## SrRhGa3 (I4mm), (100) surface, 8.7 Å film
WC results
work function: 3.4 eV

## Au1 Hf2 Pd2(110) surface (Cmcm, #63), 9.3 Å slab
DFT-r2SCAN results
work function: 3.8 eV